Compound	Space group	Case	Method	Formation energy [eV/atom]
Sr$_{2}$V$_{0.467}$Rh$_{0.533}$O$_{4}$	I4/mmm, tetragonal	configurationally random alloy	r2SCAN+U	-2.66
calcium-ferrite-type CaCo$_{2}$O$_{4}$	-	-	r2SCAN meta-GGA	-1.91
MoSe$_{1.943}$O$_{0.057}$	R3m, rhombohedral	configurationally random alloy	r2SCAN+rVV10	-0.78
Sr$_{2}$Mo$_{0.25}$Fe$_{0.75}$O$_{4}$	Immm, orthorhombic	configurationally random alloy	r2SCAN+U	-2.64